Calculated properties

Within HSE06, Sm3AgSiS7 (P63) is found to have a volume of 21.4 Å³/atom.
Within r²SCAN+U, Ba3CoSb2O9 (P63/mmc) is found to have an energy of formation of -2.36 eV/atom.